| Formula | Space group | Method | Magnetic moment [μB per atom] |
|---|---|---|---|
| Rb2GeTe5 | I4/mcm | r2SCAN+rVV10 | 0.00 |
| K$_3$FeO$_2$ | P4$_2$/mnm, No. 136 | DFT-r2SCAN | 0.00 |
| TiMnSn$_4$ | P4/nbm, No. 125 | DFT-r2SCAN | 0.22 |
| TiS | R$\bar{3}$m, No. 166 | DFT-r2SCAN | 0.00 |
| FeIr | I4$_1$/amd, No. 141 | DFT-r2SCAN | 0.00 |
| ThAlGe | I4$_1$md, No. 109 | DFT-r2SCAN | 0.00 |
| LaRh$_2$SnSi | P4/nmm, No. 129 | DFT-r2SCAN | 0.00 |
| YCu$_2$Ge$_2$ | I4/mmm, No. 139 | DFT-r2SCAN | 0.00 |
| Zr$_3$Pt$_2$ | P4$_2$/mnm, No. 136 | DFT-r2SCAN | 0.00 |
| VCl$_2$ | P$\bar{3}$1c, No. 163 | r2SCAN+rVV10 | 0.00 |
| BaSnF4 | P4/nmm | r2SCAN+rVV10 | 0.00 |
| LiSnBO$_3$ | P$\bar{1}$, No. 2 | DFT-r2SCAN | 0.00 |